DFT results

| Compound | Symmetry | Method | Result |
|---|---|---|---|
| AuPtCa2N | P4/mmm, #123 | r²SCAN | states at Fermi level with spin-orbit coupling 0.37 per eV per atom |
| Sn3Au4AgSr2 | P-4m2, #115 | r²SCAN | states at Fermi level with spin-orbit coupling 0.34 per eV per atom |
| Au4Y3Si2 | C2/m, #12 | r²SCAN | states at Fermi level with spin-orbit coupling 0.28 per eV per atom |
| WVNbTa | Pmmm, #47 | r²SCAN | states at Fermi level with spin-orbit coupling 0.76 per eV per atom; cohesive energy with spin-orbit coupling 6.56 eV/atom |
| InNb2Hf | Imm2, #44 | r²SCAN | states at Fermi level with spin-orbit coupling 1.03 per eV per atom |
| HfIrPdIn | F-43m | r²SCAN | states at Fermi level with spin-orbit coupling 0.55 per eV per atom |
| Ga4ZnAu | P222, #16 | r²SCAN | states at Fermi level with spin-orbit coupling 0.31 per eV per atom |
| CuIr4Y5 | P4/mmm, #123 | r²SCAN | states at Fermi level with spin-orbit coupling 0.39 per eV per atom; cohesive energy with spin-orbit coupling 5.72 eV/atom |
| PdPrSb2 | P4/nmm, #129 | r²SCAN+rVV10 | states at Fermi level with spin-orbit coupling 0.63 per eV per atom |
| Pt4Pd7Ir | P-3m1, #164 | r²SCAN | states at Fermi level with spin-orbit coupling 1.55 per eV per atom |
| Pt2BiTe2 | P6_3/mmc, #194 | r²SCAN+rVV10 | states at Fermi level with spin-orbit coupling 0.46 per eV per atom |
| Ga4Pt6Y | P-6m2, #187 | r²SCAN | states at Fermi level with spin-orbit coupling 0.41 per eV per atom |